Simulation summary

Task: estimate the PBE0-D3(BJ) on r²SCAN+rVV10 geometries result for one Kr atom in amorphous Zr2Al2O7 (at one cell's bottleneck, centred 1.01 Å from the nearest atom of the undisturbed glass, closest contact Kr to O 2.64 Å) (remark: not checked against measurements; a learned potential made the glass; bonds of the glass change; the gas only turns or shifts at the saddle; the barrier is only a lower bound for its path; a lower path may be missing).
Answer: activation energy of permeability (peak of the lowest-barrier path across the glass, gas-phase reference) 6.49 eV and E$_{TS}$ − E$_{min}$ for diffusion (TS: highest point of the easiest path through the glass, min: lowest-energy site) 4.73 eV

Q: What does PBE0-D3(BJ) on r²SCAN+rVV10 geometries give for one CO molecule in a-TiSi$_{2}$O$_{6}$ (at one cell's bottleneck, in a ring of 1 Ti, 7 Si and 8 O atoms, centred 1.7 Å from the nearest atom of the undisturbed glass, closest contact O to O 2.58 Å) (remark: not checked against measurements; a learned potential made the glass)?
A: The activation energy of permeability (peak of the lowest-barrier path across the glass, gas-phase reference) is 0.94 eV and the E$_{TS}$ − E$_{min}$ for diffusion (TS: highest point of the easiest path through the glass, min: lowest-energy site) is 1.44 eV.

Q: What does PBE0-D3(BJ) on r²SCAN+rVV10 geometries give for one Ne atom in a-GeS$_{2}$ (at one cell's bottleneck, in a ring of 9 Ge and 9 S atoms, centred 2.63 Å from the nearest atom of the undisturbed glass, closest contact Ne to S 2.94 Å) (remark: not checked against measurements; a learned potential made the glass)?
A: The activation energy of permeability (peak of the lowest-barrier path across the glass, gas-phase reference) is 0.13 eV and the E$_{TS}$ − E$_{min}$ for diffusion (TS: highest point of the easiest path through the glass, min: lowest-energy site) is 0.19 eV.

Task: estimate the r²SCAN on r²SCAN+rVV10 geometries result for one NH3 molecule in a-GeSe$_{2}$ (remark: not checked against measurements; a learned potential made the glass; in some cells a lower path may be missing, or the top is approximate, as no saddle converged, or one of the path's saddles is unconfirmed, so the barrier may be too low).
Answer: activation energy for permeation, from the gas phase to the top of the easiest path through the glass (median of 5 cells) 0.47 eV

Task: estimate the PBE0-D3(BJ) on r²SCAN+rVV10 geometries result for one Ar atom in a-HfAl$_{2}$O$_{5}$ (at one cell's bottleneck, in a ring of 4 Al, 2 Hf and 6 O atoms, centred 1.37 Å from the nearest atom of the undisturbed glass, closest contact Ar to Al 2.30 Å) (remark: not checked against measurements; a learned potential made the glass; bonds of the glass change; the top is approximate, as no saddle converged).
Answer: activation energy of permeability (peak of the lowest-barrier path across the glass, gas-phase reference) 5.16 eV and E$_{TS}$ − E$_{min}$ for diffusion (TS: highest point of the easiest path through the glass, min: lowest-energy site) 3.64 eV

Task: estimate the r²SCAN on r²SCAN+rVV10 geometries result for one Cl2 molecule in SiO$_{2}$ glass with six Si atoms per OH group (represented by Si$_{36}$O$_{75}$H$_{6}$) (at one cell's bottleneck, in a ring of 8 Si and 8 O atoms, centred 0.69 Å from the nearest atom of the undisturbed glass, closest contact Cl to H 2.17 Å) (remark: not checked against measurements; the glass is a bond-switching model; a lower path may be missing).
Answer: activation energy of permeability (peak of the lowest-barrier path across the glass, gas-phase reference) 2.67 eV and E$_{TS}$ − E$_{min}$ for diffusion (TS: highest point of the easiest path through the glass, min: lowest-energy site) 2.83 eV

Task: estimate the PBE0-D3(BJ) on r²SCAN+rVV10 geometries result for one He atom in a-GeO$_{2}$ (at one cell's bottleneck, in a ring of 7 Ge and 7 O atoms, centred 2.27 Å from the nearest atom of the undisturbed glass, closest contact He to O 2.55 Å) (remark: not checked against measurements; a learned potential made the glass).
Answer: activation energy of permeability (peak of the lowest-barrier path across the glass, gas-phase reference) 0.11 eV and E$_{TS}$ − E$_{min}$ for diffusion (TS: highest point of the easiest path through the glass, min: lowest-energy site) 0.14 eV

Task: estimate the r²SCAN on r²SCAN+rVV10 geometries result for one H2O molecule in a-ZnSnO$_{3}$ (at one cell's bottleneck, in a ring of 3 Sn, 2 Zn and 5 O atoms, centred 1.67 Å from the nearest atom of the undisturbed glass, closest contact H to O 1.27 Å) (remark: not checked against measurements; a learned potential made the glass; bonds of the glass change; for the intact gas, which may also react with the glass).
Answer: activation energy of permeability (peak of the lowest-barrier path across the glass, gas-phase reference) 2.82 eV

Task: estimate the r²SCAN on r²SCAN+rVV10 geometries result for one Ne atom in a-SnO$_{2}$ (at one cell's bottleneck, in a ring of 4 Sn and 4 O atoms, centred 0.65 Å from the nearest atom of the undisturbed glass, closest contact Ne to O 2.18 Å) (remark: not checked against measurements; a learned potential made the glass; bonds of the glass change).
Answer: activation energy of permeability (peak of the lowest-barrier path across the glass, gas-phase reference) 3.32 eV and E$_{TS}$ − E$_{min}$ for diffusion (TS: highest point of the easiest path through the glass, min: lowest-energy site) 2.49 eV

Task: estimate the r²SCAN+rVV10 result for one H2 molecule in a-Y$_{2}$Si$_{2}$O$_{7}$ (remark: not checked against measurements; a learned potential made the glass; in some cells a lower path may be missing).
Answer: activation energy for permeation, from the gas phase to the top of the easiest path through the glass (median of 5 cells) 1.42 eV, zero-point-corrected permeation barrier (maximum along the most favorable pathway through the glass, referenced to the isolated gas-phase species, median of 5 simulation cells) 1.58 eV, overall diffusion barrier along the optimal minimum-energy path (MEP) through the glass, referenced to the lowest-energy site (5-cell median) 1.52 eV and diffusion barrier including zero-point energy, from the lowest-energy site to the top of the easiest path through the glass (median over 5 cells) 1.60 eV

Q: What does rev-vdW-DF2 on r²SCAN+rVV10 geometries give for one Ar atom in a-WO$_{3}$ (at the bottleneck of one simulation cell, centered 2.92 Å from the nearest atom of the unperturbed glass, shortest guest–host contact Ar···O 2.99 Å) (remark: not checked against measurements; a learned potential made the glass; its cells are open ones, with large voids)?
A: The activation energy of permeability (peak of the lowest-barrier path across the glass, gas-phase reference) is -0.03 eV and the E$_{TS}$ − E$_{min}$ for diffusion (TS: highest point of the easiest path through the glass, min: lowest-energy site) is 0.19 eV.

Task: estimate the rev-vdW-DF2 on r²SCAN+rVV10 geometries result for one N2 molecule in amorphous Ga2O3 (at one cell's bottleneck, in a ring of 6 Ga and 6 O atoms, centred 1.78 Å from the nearest atom of the undisturbed glass, closest contact N to O 2.30 Å) (remark: not checked against measurements; a learned potential made the glass; bonds of the glass change; for the intact gas, which may also react with the glass; one of the path's saddles is unconfirmed, so the barrier may be too low; a lower path may be missing).
Answer: activation energy of permeability (peak of the lowest-barrier path across the glass, gas-phase reference) 3.77 eV and E$_{TS}$ − E$_{min}$ for diffusion (TS: highest point of the easiest path through the glass, min: lowest-energy site) 3.42 eV